Calculated properties

- Hf$_3$Si$_3$N$_8$ (space group No. 146), germanium incorporated on the nitrogen sublattice (Ge$_{N}$) (next to 2 Si), on 1 of 16 sublattice sites: DFT-PBEsol total magnetic moment per cell 1 μ_B, largest single-site spin moment (m$_{max}$) 0.315 μ_B
- MgZnGeO$_4$ (space group No. 74), nitrogen incorporated on the oxygen sublattice (N$_{O}$) (next to 1 Ge, 1 Mg and 2 Zn), on 1 of 16 sublattice sites: DFT-PBEsol total magnetic moment per cell 1 μ_B, largest single-site spin moment (m$_{max}$) 0.391 μ_B
- Mg$_5$ZnO$_6$ (space group No. 12), copper incorporated on the magnesium sublattice (Cu$_{Mg}$) (site 2 of 3), 20% Cu doping: DFT-r2SCAN total magnetic moment per cell 1 μ_B, largest single-site spin moment (m$_{max}$) 0.650 μ_B
- GeSi$_2$N$_4$ (space group No. 6), carbon incorporated on the nitrogen sublattice (C$_{N}$) (site 4 of 8), 12.5% C doping: PW91 total magnetic moment per cell 1 μ_B, largest single-site spin moment (m$_{max}$) 0.229 μ_B
- ordered In$_{1.5}$Ga$_{0.5}$O$_3$ (space group No. 146), cadmium incorporated on the gallium sublattice (Cd$_{Ga}$), on 1 of 4 sublattice sites: DFT-PBEsol total magnetic moment per cell 1 μ_B, largest single-site spin moment (m$_{max}$) 0.075 μ_B
- In2AlPAs2 (space group P3m1), Sn substituting for In (next to 1 As and 3 P), 1 in 8: PBEsol0 (remark: doubtful) total magnetic moment per cell 0.000 μ_B, largest single-site spin moment (m$_{max}$) 0.000 μ_B
- Ge$_7$Si$_5$ (space group No. 156), neutral germanium-site vacancy (V$_{Ge}$) (site 2 of 7), 48-atom supercell: WC (remark: doubtful: the moment doesn't fit the electron count, so bands are partly filled on this k-mesh) total magnetic moment per cell 0.665 μ_B, largest single-site spin moment (m$_{max}$) 0.149 μ_B
- C, substitutional nitrogen atom (N$_{C}$) in a sheet, on 1 of 32 sublattice sites: TPSS (remark: doubtful: the moment doesn't fit the electron count, so bands are partly filled on this k-mesh) total magnetic moment per cell 0.556 μ_B, largest single-site spin moment (m$_{max}$) 0.067 μ_B
- cristobalite-like BPO$_4$, cadmium incorporated on the boron sublattice (Cd$_{B}$), on 1 of 5 sublattice sites: DFT-PBE total magnetic moment per cell 1 μ_B, largest single-site spin moment (m$_{max}$) 0.051 μ_B
- ordered Si$_{0.5}$Ge$_{2.5}$N$_4$ (space group No. 9), neutral germanium-site vacancy (V$_{Ge}$) (site 5 of 5), 28-atom supercell: DFT-PBE total magnetic moment per cell 4 μ_B, largest single-site spin moment (m$_{max}$) 1.033 μ_B
- CrOCl, neutral oxygen-site vacancy (V$_{O}$) in a sheet, 24-atom supercell: DFT (LDA) total magnetic moment per cell 24 μ_B, largest single-site spin moment (m$_{max}$) 2.802 μ_B
- 3C-SiC (space group No. 216), neutral carbon-site vacancy (V$_{C}$), 54-atom supercell: DFT-r2SCAN (remark: doubtful: the moment doesn't fit the electron count, so bands are partly filled on this k-mesh) total magnetic moment per cell 0.841 μ_B, largest single-site spin moment (m$_{max}$) 0.066 μ_B